DFT results

unsupported 6-cation-layer (100) slab cleaved from ferroelectric o-Hf0.5Zr0.5O2 (Pca21), P along c, Hf and Zr in alternate planes, 1×2 periodicity, bare slab, doping 1 Zn_Hf and 1 V_O per 51 Å², dopant sites in the second cation plane from the face with the lower vacuum level before doping | one-shot HSE06 on r2SCAN+rVV10 orbitals and geometries (remark: the same calculation in r2SCAN+rVV10 missed its lab check; the doped film is only metastable with the dopants in the middle; includes a rearrangement of a face with the dopants in the middle) | segregation energy from the film center, negative if favorable: -0.554 eV per Zn